PBEsol ΔSCF on r²SCAN+rVV10 geometries gives a Cl atom (bonded to In of the surface; accepting an H bond from O) of reacted HCl (split into Cl (on In) and H (on O)) on am-InGaZnO4 with a surface OH concentration of 6.9 per nm² (coverage = 0.86/nm2) (remark: not checked against measurements; one small patch, and a learned potential made the glass; the surface is metastable, as it has a lower form; other products may be lower) a chemical shift ΔE_b of the chlorine 2p3/2 binding energy relative to chlorine bonded to hydrogen in HCl vapour of -3.92 eV.